rev-vdW-DF2 predicts that GeSn2C3 (P3m1, No. 156) (pressurized to 8 GPa) has a density of states within about 0.2 eV of the Fermi level of 0.249 states/eV per atom.

WC predicts that niobium monophosphide (P-6m2, No. 187) has a density of states within about 0.2 eV of the Fermi level of 0.256 states/eV per atom.

r2SCAN meta-GGA gives Mn2FeNi3 (Pmmm, No. 47) (-3% axial strain in the [100] direction) a density of states within about 0.2 eV of the Fermi level of 0.748 states/eV per atom, a spin polarisation near the Fermi level of -30.52 % and a largest spin moment on one atom of 3.266 μB.

GGA-PBEsol gives CrMnSi2 (P21, No. 4) (+3% axial strain in the [010] direction) a density of states within about 0.2 eV of the Fermi level of 0.880 states/eV per atom, a spin polarisation near the Fermi level of 6.53 % and a largest spin moment on one atom of 1.202 μB.

rev-vdW-DF2 predicts that Ti2NP (R-3m) has a density of states within about 0.2 eV of the Fermi level of 0.394 states/eV per atom and a mean Fermi velocity of 2.855 10⁵ m/s.

PW91 gives Nb4CP3 (Pmmm, No. 47) (pressurized to 15 GPa) a density of states within about 0.2 eV of the Fermi level of 0.525 states/eV per atom.

optB88-vdW predicts that hexagonal close-packed metallic lithium ((11-20) biaxial strain, ε = +3.6%) has a density of states within about 0.2 eV of the Fermi level of 0.487 states/eV per atom, a mean Fermi velocity of 8.085 10⁵ m/s, an energy relative to the unstrained cell of 4.460 meV/atom and a mean in-plane stress, positive in tension of 0.995 GPa.

GGA-PBEsol predicts that β-Ti3Au ((001) biaxial strain, ε = -2%) has a density of states within about 0.2 eV of the Fermi level of 0.917 states/eV per atom, an energy relative to the unstrained cell of 14.10 meV/atom and a mean in-plane stress, positive in tension of -6.897 GPa.

PW91 gives HfWC2 (P4/mmm, No. 123) (same cell size and shape as HfTiC2) a density of states within about 0.2 eV of the Fermi level of 0.369 states/eV per atom and a mean Fermi velocity of 7.440 10⁵ m/s.

WC gives CrZr2N3 (I4/mmm, No. 139) a density of states within about 0.2 eV of the Fermi level of 0.337 states/eV per atom, a spin polarisation near the Fermi level of 3.27 % and a largest spin moment on one atom of 2.611 μB.

GGA-PBEsol predicts that CoCuSi2 (Pmn21, No. 31) has a density of states within about 0.2 eV of the Fermi level of 0.397 states/eV per atom.

PBEsol+SOC gives Zr2InB (P63/mmc, No. 194) (sheared by +4.5% between the [11-20] and [1-100] axes) a density of states within about 0.2 eV of the Fermi level of 0.725 states/eV per atom.